Computed values

sodium thallium manganese chloride (NaTlMnCl5) (C2/c, monoclinic) / r²SCAN+U+rVV10 / average Bader volume per Na atom: 9.5 Å^3 / average Bader volume per Tl atom: 32.1 Å^3 / average Bader volume per Mn atom: 12.7 Å^3 / average Bader volume per Cl atom: 33.0 Å^3
Ni4ZnB (Immm) / r2SCAN / V_zz at the Zn nucleus: -2.09 ×10²¹ V/m² / asymmetry parameter of the electric field gradient at Zn: 0.02 / absolute value of eQV_zz/h at the zinc nucleus: 6.17 MHz / Zn NQR frequency ν_NQR (highest line): 1.85 MHz / V_zz at the B nucleus: 0.44 ×10²¹ V/m² / asymmetry parameter of the electric field gradient at B: 0.26
GeLa2Se (P4/mmm, tetragonal) / r²SCAN+rVV10 / La 5d projected DOS at the Fermi level (states/eV per La atom): 0.22 / La 4f projected DOS at the Fermi level (states/eV per La atom): 0.047 / Ge 4s projected DOS at the Fermi level (states/eV per Ge atom): 0.003 / Ge 4p projected DOS at the Fermi level (states/eV per Ge atom): 0.34 / Se 4p projected DOS at the Fermi level (states/eV per Se atom): 0.017
Br2CaCl2Fr2 (I4/mmm, tetragonal) / r²SCAN+rVV10 shifted to the HSE06 gap / static refractive index n(0): 1.69 / optical dielectric constant: 2.87 / refractive index at 589 nm: 1.72 / optical birefringence (λ → ∞): 0.011 / optical birefringence at 589 nm: 0.012 / Abbe coefficient: 41
MnAl2TiO6 (R3) / r²SCAN+U / V_zz at the Mn nucleus: 5.23 ×10²¹ V/m² / asymmetry parameter of the electric field gradient at Mn: 0.00 / absolute value of eQV_zz/h at the manganese nucleus: 41.7 MHz / Mn NQR frequency ν_NQR (highest line): 12.5 MHz / V_zz at the Ti nucleus: 3.69 ×10²¹ V/m² / asymmetry parameter of the electric field gradient at Ti: 0.00
Sr-Zn-Ga-Sn compound Sr2Zn3GaSn4 (P-4m2, tetragonal) / r2SCAN / volume: 25 Å3/atom
Co-Rh-Ir compound CoRh5Ir2 (I4/mmm, tetragonal) / HSE06 / calculated band gap E_g: 0.0 eV
FeO6SbV (P42nm, tetragonal) / r²SCAN+U / Fe-site μ_spin magnitude (incl. SOC): 4.00 μB / V-site μ_spin magnitude (incl. SOC): 0.82 μB